Simulation summary

monoclinic HfO2 (P21/c), vacancy of Hf, charge -3, spin 1/2, about C1 symmetry, nucleus: Hf with 7 O at 2.06 to 2.22 Å, 3.17 Å from the atom with the most spin
functional: DD-PBE0 on HSE06 geometries
remark: this charge is never the stable one; the isotropic part lacks core polarization
¹⁷⁷Hf isotropic hyperfine parameter a_iso: -3.52 MHz
axial part (A∥ − A_iso)/2 of the ¹⁷⁷Hf hyperfine tensor: -0.12 MHz

ordered Hf0.5Zr0.5O2 (#7), Zr vacancy (V_Zr), polar orthorhombic phase, Hf and Zr in alternate (001) planes, charge -3, spin 1/2, about C1 symmetry, nucleus: Hf with 7 O at 2.01 to 2.28 Å, 2.12 Å from the atom with the most spin
functional: r2SCAN on HSE06 geometries
remark: this charge is never the stable one; the isotropic part lacks core polarization
¹⁷⁷Hf isotropic hyperfine parameter a_iso: -21.9 MHz
axial part (A∥ − A_iso)/2 of the ¹⁷⁷Hf hyperfine tensor: -0.65 MHz